{"compound": "BiSrKI6", "space_group": "P312", "system": "on the lattice of KCaBiI6", "method": "DFT (LDA)", "calculated bandgap [eV]": 2.64}
{"compound": "PtZn", "space_group": "Pm-3m", "method": "optB88-vdW", "electronic density of states near the Fermi level (within about 0.2 eV) [states/eV per atom]": 0.470}